Simulation summary

Compound, Case, Method, Remark, Ground-state Bader charge of F [e], "Final-state Bader charge of F, including the core-hole charge [e]", Extra electrons in the adsorbate's Bader volumes with the core hole relative to the ground state (overestimate of charge transfer), Peak-to-peak variation of the initial-state fluorine 1s shift among like atoms [eV]
"bare NiSi(010), in the setting Pnma, whose b is the shortest axis", "F atom (in F5W; bonded to W; F-W 1.91 Å; one of 3 alike) of reacted WF6 (split into F5W (on Si) and F (on Si)), coverage 0.89 per nm²", r²SCAN on r²SCAN+rVV10 geometries, "the thin slab distorts; the surface is metastable, as it has a lower form; other products may be lower", -0.66, -0.02, 0.70, 0.58